DFT (r2SCAN) gives lithium bismuth copper oxide (LiBiCuO₃) (P-1, no. 2) a formation enthalpy of -1.27 eV per atom.

DFT (r2SCAN) predicts that strontium silver vanadium sulfide (SrAg₂VS₄) (I222, no. 23) has a nearest-neighbour bond length d(V–S) of 2.23 angstrom, a nearest-neighbour bond length d(Ag–S) of 2.49 angstrom and a nearest-neighbour bond length d(Sr–S) of 3.16 angstrom.

DFT (r2SCAN) predicts that zinc rhodium tin sulfide (ZnRhSnS₄) (Imma, no. 74) has a magnetization M of 0.00 μB per atom.

DFT (r2SCAN) predicts that La₆PtSn₂ intermetallic (P-62m, no. 189) has a formation enthalpy of -0.78 eV per atom.

r2SCAN + SOC gives CsTlPbF6 (P312) an electronic band gap at the r2SCAN+SOC level of 3.57 eV.

r2SCAN+U predicts that Ba2LuUO6 (Fm-3m) has a magnitude of m_s(U) with SOC of 0.83 μ_B.

DFT (r2SCAN) gives La₆RuZn₅ intermetallic (Immm, no. 71) an imaginary dielectric function ε_2 (interband only) at 0.5 eV of 89, an imaginary dielectric function ε_2 (interband only) at 0.75 eV of 45, an imaginary dielectric function ε_2 (interband only) at 1 eV of 34, an imaginary dielectric function ε_2 (interband only) at 1.25 eV of 28, an imaginary dielectric function ε_2 (interband only) at 1.5 eV of 23 and an imaginary dielectric function ε_2 (interband only) at 2 eV of 23.

r2SCAN+U gives cesium silver copper fluoride (Cs₃Ag₂CuF₉) (C2/m, no. 12) a calculated bandgap of 0.18 eV.

DFT (r2SCAN) gives lithium thallium aluminum fluoride (LiTl₂AlF₆) (Fm-3m, no. 225) a number of 2p electrons per fluorine atom in filled states of 5.7 and a mean energy of the filled fluorine 2p states measured from the valence band edge of -3.39 eV.

DFT (r2SCAN) predicts that copper phosphide (Cu₅P) (Cmmm, no. 65) has a cell volume per atom of 11.7 Å^3/atom.

DFT (r2SCAN) predicts that RbAsH₂ (Pmmn, no. 59) has a hole effective mass along the b axis of 0.35 m_0, a hole effective mass along the c axis of 1.6 m_0 and a hole eff. mass (a direction) of 1.9 m_0.

DFT (r2SCAN) gives cesium strontium neptunium oxide (Cs₃Sr₂NpO₆) (C2/m, no. 12) a density of states effective mass for electrons of 5.0 m_0, an effective density of states at the conduction band edge at 300 K of 2.8e+20 cm⁻³, a separation between the lowest conduction band and the next one of the same spin of 0.14 eV, a separation between E_c↑ and E_c↓ of 0.28 eV, a hole effective mass m_h* of 35 m_0 and a hole density-of-states effective mass of 9.0 m_0.

DFT (r2SCAN) predicts that ScGa7 (Fm-3m) has an intraband plasma frequency of 7.91 eV, a square root of the mean-square Fermi velocity of 9.59 ×10⁵ m/s and a product of electrical resistivity ρ and carrier mean free path λ of 8.25 ×10⁻¹⁶ Ω m².

DFT (r2SCAN) predicts that Ag3As (Pm-3m) has a number of 4d electrons per silver atom in filled states of 9.8, a centroid of the occupied Ag 4d PDOS (E_F = 0) of -4.70 eV, a number of 4s electrons per arsenic atom in filled states of 1.9, a centroid of the occupied As 4s PDOS (E_F = 0) of -10.83 eV, a number of 4p electrons per arsenic atom in filled states of 3.9 and a centroid of the occupied As 4p PDOS (E_F = 0) of -3.34 eV.

r2SCAN+rVV10 gives CaLaY2As4 (P2/m) a principal component of the electric field gradient at the calcium site of 0.09 ×10²¹ V/m², a Ca quadrupolar asymmetry parameter η_Q of 0.20, a Ca quadrupolar coupling magnitude of 0.086 MHz, a highest-frequency Ca NQR line of 0.018 MHz, a principal component of the electric field gradient at the lanthanum site of 1.19 ×10²¹ V/m² and a La quadrupolar asymmetry parameter η_Q of 0.77.

DFT (r2SCAN) gives MgAu₅Ga intermetallic (P4/mmm, no. 123) a Fermi-level density of states g(E_F) in the presence of SOC of 0.31 per eV per atom.